DFT results

Calculations on a Br_O center (6-fold site) in CsNaTiO3 in Cmcm (site fraction 1/24) with DD-r²SCANH yield a theoretical E_gap (HOMO-LUMO) of 3.966 eV, a cell spin magnetic moment of 1 Bohr magnetons and a maximum local spin moment of 0.795 Bohr magnetons.
Calculations on a neutral Bi_i center in MgInBi in F-43m (24-atom host supercell) with GGA-PBEsol yield a theoretical E_gap (HOMO-LUMO) of 0.000 eV.